Task: estimate the MACE-MPA-0 (machine-learned potential) result for the (10-10) surface of AuCuSn2 in P-3m1 (11.0 Å film).
Answer: specific surface energy 0.55 J/m^2

Q: What does revPBE give for a neutral Mg vacancy defect (site 2 of 4) in rhombohedral Mg4SSe3 in R3m (32-atom cell)?
A: The net magnetic moment of the simulation cell (spin only) is 2 μ_B and the largest local magnetic moment (spin contribution) is 0.541 μ_B.

Task: estimate the PBE+D3(BJ) result for a two-dimensional crystal of hexagonal InS in P6_3/mmc (2 layers).
Answer: ionization potential (IP) 6.13 eV

Q: What does DFT-PBE give for cubic CoIrW6 in Pm-3?
A: The magnetization M is 0.13 μB/atom.

Task: estimate the HSE06@PBE result for the (010) surface of Li3AuS2 in Ibam (11.2 Å film).
Answer: ionization potential (IP) 4.62 eV

Task: estimate the PBE+rVV10L result for the (100) surface of tetragonal InLiO2 in I4_1/amd (4.3 Å film).
Answer: theoretical smallest direct gap 2.037 eV

Q: What does DFT-PBEsol give for tetragonal CdMg2Se4Sn in P4/mmm?
A: The lattice constant a is 4.006 Å and the cell parameter along the c axis is 11.26 Å.

Q: What does DFT-PBE give for tetragonal Ga2N3PSc2 in I4/mmm?
A: The ρ is 4.910 g/cm^3, the mean nearest-neighbour distance is 2.253 Å, the lattice constant a is 4.597 Å, the cell parameter along the c axis is 9.678 Å, the mean nearest-neighbour (NN) distance of nitrogen for a coordination number of 6 is 2.317 Å and the mean nearest-neighbour (NN) distance of phosphorus for a coordination number of 6 is 2.422 Å.

Task: estimate the DFT-PBE result for KLaZrSnO6 in I4/mmm.
Answer: bulk modulus 151 GPa

Task: estimate the DFT-PBEsol result for rhombohedral As4Ga5P in R3m.
Answer: reciprocal of the direction-averaged inverse hole effective mass 0.098 m0

Task: estimate the DFT-PBEsol result for the (100) surface of orthorhombic MgGeN2 in Pna21 (5.5 Å film).
Answer: specific surface energy 1.64 J/m^2

Q: What does DFT-PBEsol give for the (001) surface of pyrite-type RuS2 in Pa-3 (5.6 Å film)?
A: The specific surface energy is 1.38 J/m^2.

Q: What does PW91+SOC give for the (110) surface of SnSi2 in I4/mmm (11.8 Å film)?
A: The E_vac − E_F is 4.19 eV.

Task: estimate the DFT-PBE result for orthorhombic O4SiW in Cmmm (remark: doubtful: it includes the strain energy of another functional's geometry).
Answer: formation enthalpy -2.16 eV per atom

Q: What does r²SCAN+rVV10 give for the (11-20) surface of wurtzite MgTe (13.7 Å film) (remark: doubtful: it includes the strain energy of another functional's geometry)?
A: The specific surface energy is 0.44 J/m^2.

Task: estimate the HSE06@PBE result for triclinic Al5In3O12 in P1.
Answer: theoretical energy gap 4.27 eV